First-principles data

We ran HISS on Sr on Hf's site next to a vacancy of O in monoclinic HfO2 (space group P21/c) (on the O site with 3 Hf neighbours at a mean 2.08 Å, net spin 0 μB at charge +2 and 1 μB at charge +1, in a metastable form at charge +2) (remark: may be a broken-symmetry spin state; one charge is never the lowest (negative U); the host itself traps this carrier about as well; this method missed its lab check) and found that its E(2+/+) - E$_{VBM}$ is 0.77 eV and its E$_{CBM}$ - E(2+/+) is 5.81 eV.
When N-vacancy-assisted migration of N-site Ge in tetragonal TiTaN$_2$ (space group I4$_1$/amd, no. 141) (an ordered alloy) is calculated with PBEsol on r2SCAN geometries (remark: not checked against measurements; activation energies built on it missed their lab check), the migration barrier within the (001) plane is 2.81 eV, the upper bound on the 3D migration barrier is 2.81 eV and the energy of the highest solute–vacancy exchange transition state above the lowest-energy solute–vacancy pair is 3.00 eV.
We ran rev-vdW-DF2 on an ordered monolayer of the alcohol C10H5F17O (R-OH → RO* + ½ H2, R = 1H,1H,2H,2H-perfluorodecyl) on clean Co(0001) single-crystal surface (2.72 molecules per nm², 1 per cell) (remark: this kind of calculation missed its lab check) and found that its film thickness from the topmost atom of the uncoated substrate to the topmost atom of the monolayer, ignoring hydrogen is 11.8 Å.
When C on O's site with added H near the interface of amorphous Al2O3 on β-Ga2O3(-201) (3.4 Å into the β-Ga2O3 from interface 1) is calculated with HISS (remark: one site in one model; the passivant doesn't stay bonded at the defect; includes a wider rearrangement of the stack; an unsure charge correction; the same calculation in HSE06 missed its lab check), the (+5/+3) defect level above E$_V$ of β-Ga$_2$O$_3$ is 3.01 eV.
We ran optB88-vdW//rev-vdW-DF2 on the surface step Mo(acac)3* → Mo(acac)2* + acac* on a slab of Mo(110) carrying 8.0 preadsorbed CO per nm² (1.75 nm² cell, acac: acetylacetonate) (remark: the same calculation in rev-vdW-DF2 missed its lab check on clean surfaces' barriers; a lower path may have been missed) and found that its forward activation barrier from the adsorbed reactant is 0.54 eV.
When F on O's site next to Zn on In's site in bixbyite In2O3 (space group Ia-3) (charge +1, spin 1/2, on the In site with 6 O at a mean 2.19 Å, about C1 symmetry, nucleus: Zn with 5 O at 2.04 to 2.12 Å, part of the defect, 2.06 Å from the atom with the most spin) is calculated with r2SCAN on HSE06 geometries (remark: the isotropic part lacks core polarization), the isotropic hyperfine coupling constant of ⁶⁷Zn is -56.9 MHz and the axial component (A∥ − A$_{iso}$)/2 of the ⁶⁷Zn hyperfine tensor is -7.53 MHz.
When cleavage through a sheet of Au on Rh sites in the (111) plane of Rh (space group Fm-3m) (4.0 Au per nm² or 1 per 4 primitive cells of the plane, neutral cell, cut between atomic planes 2.19 Å apart) is calculated with PBEsol on rescaled r2SCAN geometries (remark: not checked against measurements; may be of another magnetic state), the rigid ΔW$_{sep}$ per Au atom (doped minus pure crystal) is -0.94 eV, the maximum traction under rigid separation (estimated at the r2SCAN peak-traction opening) is 33.4 GPa and the relative change in peak traction compared with the pure crystal, estimated at the r2SCAN peak opening is -11.7 %.
When Mg incorporated on the Ba sublattice in rhombohedral BaTiO$_3$ (space group R3m, no. 160) is calculated with DD-RSH-CAM, the r$_{min}$(Mg–O), charge state q = +2 is 2.00 Å, the Mg off-site displacement, q = +2 is 0.85 Å, the r$_{min}$(Mg–O), charge state q = 0 is 2.02 Å and the Mg off-site displacement, q = 0 is 1.11 Å.
We ran rev-vdW-DF2 on *CoH(PF$_3$)$_4$ → *CoH(PF$_3$)$_3$ + *PF$_3$ on CoSi(100) (Co/Si-terminated, Si precoverage 15.4 nm⁻²) (1.56 nm² cell) (remark: this method missed its lab check on clean surfaces' barriers; the layer is metastable; a lower path, on which other bonds change too, may exist) and found that its forward activation barrier from the adsorbed reactant is 1.49 eV, its activation barrier for the back reaction starting from separately adsorbed products is 2.09 eV and its transition-state energy referenced to the vapor-phase reactant is 0.82 eV.
When an In atom (neighbours O at 2.14, 2.14, 2.15, 2.17, 2.21 and 2.44 Å; nearest metal Ga at 3.18 Å; 2.62 Å from the defect) at interstitial H (charge +1; as a hydroxyl; nearest metals In at 2.5 Å, In at 2.6 Å, In at 2.8 Å, Ga at 2.8 Å and In at 3.1 Å) in In-Ga-O in the amorphous phase (In:Ga at. ratio 2:1) is calculated with LAK ΔSCF on r2SCAN geometries (remark: not checked against measurements; a learned potential made the glass; without the cell's charged background, about 0.2 eV higher per unit of positive charge), the core-electron binding energy shift ΔCEBE of In 3d from the In mean in the defect-free film is 0.01 eV.
When the first intermediate in the aqueous cleavage of the Si-N bond of Si(NH2)2(OH)-NHSiH3 (a cluster model of silicon nitride) by HF2⁻ (no further explicit waters, etchant at 1 mol/L, associative path; at this point: adduct) is calculated with B3LYP-D4/C-PCM, the Si-N bond distance (bond to the leaving group) is 1.747 Å, the new Si–F bond length is 1.728 Å and the angle between the newly formed bond and the leaving-group bond is 90 degrees.
We ran r2SCAN+rVV10 on Rh adatom on a free-standing 1T-ZrS$_2$ monolayer with a nearest-neighbour S divacancy across the layer, one vacancy in the top and one in the bottom face (remark: not checked against measurements; the empty opening is metastable; assumes that the spin changes freely; leaving the opening costs more) and found that its penetration barrier through the sheet from the most stable site is 1.33 eV.
We ran r2SCAN-D4//ωB97X-D3(BJ) on the gas-phase dissociative electron attachment e⁻ + VH(OEt)3 → VH(OEt)2⁻ + OEt (remark: not checked against measurements; a structure keeps a stray imaginary mode) and found that its 0 K thermochemical limit for the reaction is 2.87 eV.
We ran DFT-r2SCAN on hydrogen interstitial (H_i) in amorphous In-Sb oxide with In:Sb = 5:1 (mean over sites) (remark: a learned potential made the glass; not checked against measurements; in r2SCAN it would probably ionise first at some sites) and found that its lowest saddle-point energy relative to the initial site for one H hop between metals, q = -1 is 0.55 eV.
When a vacancy of P next to interstitial H in zinc-blende GaP (space group F-43m) (charge +2, C3v symmetry, local vibrational mode: the highest of 2, mainly a stretch of Ga-H) is calculated with RPBE at r2SCAN's lattice, the harmonic mode frequency ω (64-site supercell, Brillouin zone sampled at one point) is 1438 cm⁻¹.
When C on Al's site next to C on O's site in α-Al2O3 (space group R-3c) (charge 0, spin 1/2, about C1 symmetry, nucleus: Al with 5 O at 1.83 to 1.98 Å and 1 C at 2.23 Å, 2.23 Å from the atom with the most spin) is calculated with r2SCAN on HSE06 geometries, the ²⁷Al quadrupolar coupling constant is 3.01 MHz and the spin density integrated over the atom's Voronoi cell is 0.024 electrons.